First-principles data

With DFT-r2SCAN, we obtain for ScZrP in Pnma a share of sunlight that a flat surface absorbs of 48 %, a plasmonic quality −ε1/ε2 at 633 nm of 0.00, a reflectance at 633 nm of 53 %, a contrast of the reflectance between polarisations at 633 nm of 5 points and a ratio of the second-greatest to the greatest of the three principal plasma energies of 0.82.
With DFT-r2SCAN, we obtain for Pt₂AgGa in I4/mcm, tetragonal a share of sunlight that a flat surface absorbs of 38 %, a plasmonic quality −ε1/ε2 at 633 nm of 0.32, a reflectance at 633 nm of 62 % and a transmittance of daylight through a film 10 nm thick of 23 %.
Calculations on Hf2NiBeSi2 in P-6m2 with DFT-r2SCAN yield a share of sunlight that a flat surface absorbs of 48 %, a plasmonic quality −ε1/ε2 at 633 nm of 0.00 and a reflectance at 633 nm of 42 %.
Calculations on half-Heusler NiZnSb with DFT-r2SCAN yield a share of sunlight that a flat surface absorbs of 39 %, a plasmonic quality −ε1/ε2 at 555 nm of 0.00, a reflectance at 555 nm of 42 %, a transmittance of daylight through a film 10 nm thick of 30 %, a contrast of the reflectance between polarisations at 555 nm of 0 points and a ratio of the second-greatest to the greatest of the three principal plasma energies of 1.
With DFT-r2SCAN, we obtain for SrAu₂ in Imma, orthorhombic a share of sunlight that a flat surface absorbs of 46 %, a plasmonic quality −ε1/ε2 at 633 nm of 0.00, a reflectance at 633 nm of 41 %, a transmittance of daylight through a film 10 nm thick of 35 %, a contrast of the reflectance between polarisations at 633 nm of 34 points and a ratio of the second-greatest to the greatest of the three principal plasma energies of 0.94.
With DFT-r2SCAN, we obtain for AcCu2Al2 in I4/mmm a share of sunlight that a flat surface absorbs of 37 %, a plasmonic quality −ε1/ε2 at 555 nm of 0.05, a reflectance at 555 nm of 52 %, a transmittance of daylight through a film 10 nm thick of 27 %, a contrast of the reflectance between polarisations at 555 nm of 15 points and a ratio of the second-greatest to the greatest of the three principal plasma energies of 1.
Calculations on RbSn₂Sb₂ in R-3m, rhombohedral with r2SCAN+rVV10 yield a share of sunlight that a flat surface absorbs of 57 %, a plasmonic quality −ε1/ε2 at 633 nm of 0.00 and a reflectance at 633 nm of 41 %.
With DFT-r2SCAN, we obtain for Ca3Pd in Cmcm a share of sunlight that a flat surface absorbs of 31 %, a plasmonic quality −ε1/ε2 at 633 nm of 1.43, a reflectance at 633 nm of 71 % and a transmittance of daylight through a film 10 nm thick of 56 %.